Calculated properties

Q: What does DFT-PBEsol give for a neutral F interstitial in SnGe9Si2 (space group P-4m2) (48-atom cell, from the pure elements)?
A: The formation energy is -2.09 eV.

Task: estimate the TM result for a neutral Si-site vacancy (v_Si) in WV6Si (space group Pm-3, No. 200) (32-atom supercell, elemental reference states) (remark: doubtful: it includes the strain energy of another functional's geometry).
Answer: formation energy 5.71 eV

Task: estimate the DFT-r2SCAN result for a neutral Ge-on-Co antisite defect (GeCo) (5-fold site) in AlCo3Y2Ge4 (space group P-4m2, No. 115) (30-atom supercell, elemental reference states) (remark: doubtful: it includes the strain energy of another functional's geometry).
Answer: formation energy 0.98 eV

Task: estimate the OFR2 result for a neutral Mo vacancy (site 1 of 2) in NbMo5Pt2 (space group P-4m2) (32-atom cell, from the pure elements) (remark: doubtful: it includes the strain energy of another functional's geometry).
Answer: formation energy 1.80 eV

Q: What does MACE-MPA-0 (machine-learned potential) give for a neutral Ga-site vacancy (VGa) (site 1 of 4) in Ga9AgY2 (space group P4/mmm, No. 123) (24-atom supercell, elemental reference states)?
A: The formation energy is 0.24 eV.

Task: estimate the DFT-PBEsol result for a neutral Al-on-Ga antisite (site 2 of 3) in Cu4Ga3AlO8 (space group P2/m) (32-atom cell, from the pure elements).
Answer: formation energy -2.86 eV

Q: What does DFT-r2SCAN give for a neutral Ir vacancy in IrB3 (space group P63/mmc) (32-atom cell, Ir-rich)?
A: The formation energy is 0.29 eV.

Task: estimate the PET-OMAD-S (machine-learned potential) result for a neutral Ag-site vacancy (VAg) (site 1 of 3) in Ag2AuMg3 (space group P-3m1, No. 164) (36-atom supercell, elemental reference states).
Answer: formation energy 0.40 eV

Q: What does DFT-PBEsol give for a neutral Zn-on-Sb antisite defect (ZnSb) in Zn3Rh4Sb (space group I4/mmm, No. 139) (32-atom supercell, elemental reference states)?
A: The formation energy is 0.29 eV.

Task: estimate the DFT-r2SCAN result for neutral O at an interstitial site (O_i) in SnCuAg2S4 (space group I-4, No. 82) (32-atom supercell, elemental reference states).
Answer: formation energy -0.34 eV

Q: What does DFT-PBEsol give for a neutral Ba-site vacancy (VBa) in ordered Ba0.5Sr0.5 (space group P6_3/mmc, No. 194) (Ba-rich environment, 36 atoms per supercell)?
A: The formation energy is 1.11 eV.

Q: What does GAM give for neutral C at an interstitial site (C_i) in AlCo2Mo (space group P4/mmm, No. 123) (32-atom supercell, elemental reference states) (remark: doubtful: it includes the strain energy of another functional's geometry)?
A: The formation energy is 1.47 eV.

Q: What does DFT-r2SCAN give for a neutral Ca-on-Sr antisite defect (CaSr) (14-fold site) in Al9CaSr4 (space group R-3m, No. 166) (28-atom supercell, elemental reference states)?
A: The formation energy is -0.04 eV.

Task: estimate the mBEEF result for a neutral Sc vacancy in Sc2Ta3C4 (space group C2/m) (27-atom cell, from the pure elements) (remark: doubtful: it includes the strain energy of another functional's geometry).
Answer: formation energy 4.89 eV

Task: estimate the DFT-PBEsol result for a neutral Ga-on-Ru antisite defect (GaRu) in Ga2RuSc4Mg (space group R-3m, No. 166) (32-atom supercell, elemental reference states).
Answer: formation energy -0.44 eV

Q: What does DFT-r2SCAN give for a neutral Pt-site vacancy (VPt) (next to 4 Mg and 8 Pt) in BiPt6Mg (space group P4/mmm, No. 123) (32-atom supercell, elemental reference states)?
A: The formation energy is 1.75 eV.